According to BLYP+D3(BJ), a nanosheet of ordered GaTe0.25Se0.25S0.5 (remark: doubtful) has a valence band maximum below the vacuum level of 5.4 eV.
According to PBE+D3(BJ), cristobalite-type germania(001) in P41212, No. 92 (slab thickness = 9.1 Å) has a valence band maximum below the vacuum level of 7.8 eV.